According to RPBE, beta-pyrochlore CsOs2O6 has a cell parameter a of 10.325 angstrom. In the lab, it shows a = 10.149 Å (β-pyrochlore).

According to HSEsol, CsB3O5 (P2_12_12_1) has a formation enthalpy of -2.58 eV/atom.